Calculated properties

According to r2SCAN, NaTiVO4 [Pnma] has a magnetic moment per atom of 0.0 Bohr magnetons per atom.